DFT results

Ca2Cu2ZnO2S2 (I4/mmm), biaxial ε_∥ = -1.5%, (100) plane; r²SCAN; lattice constant c 16.82 Å; density 4.763 g/cm³; mean distance to the nearest neighbour 2.246 Å; shortest distance from O to its first shell of neighbours 1.930 Å; longest distance from O to its first shell of neighbours 1.980 Å; strain normal to the (100) plane 1.049 %